Computed values

DFT (r2SCAN) predicts that AgCrGeSe$_3$ (Cmcm) has an electron effective mass of 1.30 m0.

DFT (r2SCAN) predicts that CaZnSnF$_6$ (P312) has an electron effective mass of 0.71 m0.

DFT (r2SCAN) gives Ho2Cu2O5 (Pna21) an electron effective mass of 9.60 m0.

DFT (r2SCAN) predicts that La$_2$InN$_3$ (C2/c) has an electron effective mass of 0.90 m0.

r2SCAN+rVV10 predicts that C$_{15}$H$_9$BrClN$_2$O$_3$Re (P$\bar{1}$) has an electron effective mass of 8.10 m0.

r2SCAN+rVV10 predicts that CaTmInCl$_6$ (P$\bar{3}$1c) has an electron effective mass of 1.40 m0.

DFT (r2SCAN) gives Rb$_4$IrO$_4$ (C2/m) an electron effective mass of 11.00 m0.

DFT (r2SCAN) gives SrC$_2$O$_2$N$_2$ (R3c) an electron effective mass of 3.30 m0.

r2SCAN+rVV10 predicts that In$_4$SeS$_3$ (Pmn2$_1$) has an electron effective mass of 0.46 m0.

r2SCAN+U+rVV10 predicts that VBrCl$_3$ (P2$_1$/m) has an electron effective mass of 26.00 m0.

r2SCAN+rVV10 gives LiRhCl$_4$ (P2/m) an electron effective mass of 1.50 m0.

DFT (r2SCAN) gives Cu$_3$TaTeS$_3$ (R3m) an electron effective mass of 1.20 m0.

r2SCAN+U gives quadruple perovskite NdCu3Fe4O12 an electron effective mass of 15.00 m0.

r2SCAN+rVV10 gives C$_{17}$H$_{16}$Cl$_2$N$_2$ (P$\bar{1}$) an electron effective mass of 7.40 m0.

DFT (r2SCAN) gives K$_2$TlNpO$_5$ (Immm) an electron effective mass of 26.00 m0.

r2SCAN+U gives Ce$_3$PuO$_4$Cl$_4$ (P4mm) an electron effective mass of 5.30 m0.

DFT (r2SCAN) gives LiBSe$_2$ (I$\bar{4}$2d) an electron effective mass of 0.41 m0.

DFT (r2SCAN) predicts that CaAl$_2$S$_4$ (Pnma) has an electron effective mass of 0.94 m0.

r2SCAN+rVV10 predicts that K4La3NpS8 (R-3m) has an electron effective mass of 0.67 m0.

r2SCAN+rVV10 gives C4H3KN2O4 (C2/c) an electron effective mass of 5.40 m0.

DFT (r2SCAN) predicts that olivine-type Na$_2$BeF$_4$ has an electron effective mass of 0.64 m0.

DFT (r2SCAN) gives Y$_2$BiIrO$_8$ (Cmmm) an electron effective mass of 7.00 m0.

r2SCAN+rVV10 gives C$_{21}$H$_{16}$O$_3$ (P2$_1$) an electron effective mass of 23.00 m0.

r2SCAN+U+rVV10 predicts that MnGa$_2$Br$_6$Cl$_2$ (C2/m) has an electron effective mass of 0.59 m0.

DFT (r2SCAN) gives Ba3GaN3 (P63/m) an electron effective mass of 0.28 m0.

DFT (r2SCAN) predicts that Ag$_5$In$_2$F$_{12}$ (C2/m) has an electron effective mass of 18.00 m0.

r2SCAN+U gives Rb$_2$Ni(H$_2$P$_2$O$_7$)$_2$·2H$_2$O (P$\bar{1}$) an electron effective mass of 36.00 m0.

r2SCAN+rVV10 gives LiGa3I4 (I4/mmm) an electron effective mass of 0.31 m0.

r2SCAN+rVV10 predicts that Cs2ZrI5Br (I4mm) has an electron effective mass of 1.30 m0.

DFT (r2SCAN) gives Na2SeS (P-6m2) an electron effective mass of 0.50 m0.

DFT (r2SCAN) predicts that YTiSbO$_6$ (P$\bar{3}$1c) has an electron effective mass of 1.70 m0.

r2SCAN+rVV10 predicts that C10H18AgN3O6 (No. 2) has an electron effective mass of 41.00 m0.